When the etch step (*O)SiF3 + HF(g) + H2O(g) → *OH + H2O(g) + SiF4(g) (HF breaking the last Si-O back bond, with H2O as the proton's relay; once the site has reacted with 2 HF) on amorphous SiO2 surface with an OH density of 4.1 nm⁻² (at a site where one Si atom starts bonded to F at 1.56, F at 1.57, F at 1.57, O at 1.60 Å, 1.45 nm² cell) is calculated with r²SCAN+rVV10 (remark: one patch of a glass that a learned potential made; one site of one small amorphous model; the saddle covers only a later part of the step; the saddle covers only part of the step; the surface is metastable, as it has a lower form), the lower bound on the magnitude of the transition-state imaginary frequency is 238 cm⁻¹.